DFT results

Sr2InRhO5 [Cmc21, no. 36] | r2SCAN | cell volume per atom: 14 Å³ per atom
Ta5Ru6Ge [Immm, no. 71] | r2SCAN | cell volume per atom: 15 Å³ per atom
Tl2ErYS4 [P2/m, no. 10] | r2SCAN+rVV10 | cell volume per atom: 25 Å³ per atom
Pd6GaSe2 [I4mm] | r2SCAN | cell volume per atom: 17 Å³ per atom
BaPt3Ge3 [Pm-3n] | r2SCAN | cell volume per atom: 23 Å³ per atom
CaCrZr2N4 [Cmcm] | r2SCAN | cell volume per atom: 13 Å³ per atom
La3MgO [Pmmm] | r2SCAN+rVV10 | cell volume per atom: 27 Å³ per atom
RbPbFeBr5 [C2/c] | r2SCAN+U+rVV10 | cell volume per atom: 36 Å³ per atom
ordered Hf2Se0.5S0.5 [P-6m2, no. 187] | r2SCAN | cell volume per atom: 20 Å³ per atom
NaNpPd2P2 [P-3m1, no. 164] | r2SCAN | cell volume per atom: 20 Å³ per atom
MnPd6Cu5 [Cmmm] | r2SCAN | cell volume per atom: 13 Å³ per atom
Sr2Ag3GaSn4 [P-4m2, no. 115] | r2SCAN | cell volume per atom: 25 Å³ per atom
calcium bismuth titanate [Cmc21, no. 36] | r2SCAN | cell volume per atom: 13 Å³ per atom
Ba5P3H [P63/mcm, no. 193] | r2SCAN+rVV10 | cell volume per atom: 30 Å³ per atom
Gd3ONSe2 [C2/m, no. 12] | r2SCAN | cell volume per atom: 21 Å³ per atom
Ca3Fe2W2O12 [R3m, no. 160] | r2SCAN+U | cell volume per atom: 12 Å³ per atom